First-principles data

When Ho4PtCu3 in Im-3m is calculated with r2SCAN meta-GGA, the bulk elastic modulus is 92 GPa.
We ran HSE06 hybrid DFT on Y₂CaTe₄ in P2/m and found that its net magnetization is 0.0 μB per atom.